First-principles data

| crystal | space group | case | functional | Seebeck coefficient S at T = 300 K and doping concentration 1e+18 cm⁻³ [uV/K] | Seebeck coefficient S at T = 300 K and doping concentration 1e+19 cm⁻³ [uV/K] | Seebeck coefficient S at T = 300 K and doping concentration 1e+20 cm⁻³ [uV/K] |
|---|---|---|---|---|---|---|
| tetragonal ZnMgTe<sub>2</sub> | I-42d, tetragonal | free carriers (electrons) | HSE06 + SOC | -258 | -96 | -34 |